According to r2SCAN ΔSCF, an In atom (with a share of the trapped electrons; neighbours O at 2.17, 2.22 and 2.22 Å; nearest metal Zn at 3.07 Å; 1.48 Å from the defect) at an O vacancy with one H 2.6 Å away (charge -1; as H on metal; the missing O was bonded to 2 In and 1 Zn; the metals nearest to the vacant site are In at 1.5 Å, In at 1.9 Å, Zn at 3.3 Å, Zn at 3.4 Å and Zn at 3.5 Å) in InGaZnO4 (amorphous, low density, 5.53 g/cm³) (remark: not checked against measurements; a learned potential made the glass; the structure isn't a minimum in HSE06; metals trap two of the electrons, and in HSE06 such forms are almost never as stable as charge +1; without the cell's charged background, about 0.2 eV higher per unit of positive charge) has an In 3d binding energy relative to the average for indium in the defect-free film of -0.06 eV.
At the RPBE level, C interstitial at the Σ27 boundary joining (1 -4 1) and (-11 -4 5) planes of two bcc W grains, asymmetric, misorientation 35.4° (site ranked 70 of 77 by stability with a machine-learned interatomic potential (1 = most stable), 0.78 solute atoms/nm²) (remark: not checked against measurements) shows a solute segregation energy with respect to the most stable solute site in bulk W (negative for attraction) of -0.22 eV.
At the r2SCAN with semicore states level, an O atom (bonded to 2 Ga and 1 Zn at 1.84 to 1.97 Å) in a-InGaZnO (In:Ga:Zn = 2:1:3) (pristine structure from quench run 4) (remark: such values missed their lab check; a learned potential made the glass) shows a nuclear quadrupole coupling constant C_Q of ¹⁷O of 4.74 MHz.
According to optB88-vdW//rev-vdW-DF2, ZnF2 adsorbed on Pt(111) (remark: the same calculation in rev-vdW-DF2 missed its lab check on binding energies) has a ΔG of adsorption at 200 °C and a pressure of 10 Pa, harmonic adsorbate model of -0.05 eV, a ΔG of adsorption at 300 °C and a pressure of 10 Pa, harmonic adsorbate model of 0.16 eV and a ΔG of adsorption at 400 °C and a pressure of 10 Pa, harmonic adsorbate model of 0.37 eV.